Computed values

crystal, symmetry, case, functional, result
CoNi2Te2(110) slab, Ibam, 10.3-Å-thick slab, r2SCAN, mean NN distance 2.500 angstrom; distance between the top and bottom atomic planes of the slab 9.448 angstrom; shortest interatomic distance d_min 2.462 angstrom
ordered In0.2Al0.8P0.6Sb0.4, R3m, -, HSE06, computed energy band gap 1.16 eV
Mn2V2Cr3Ru, Pmmm, -, SevenNet-l3i5 (machine-learned potential), incompressibility 201 GPa
Mo2V2S7Se, P1, -, r2SCAN+D3(BJ), lattice parameter a 3.183 angstrom; cell parameter along the b axis 5.528 angstrom; lattice constant c 12.51 angstrom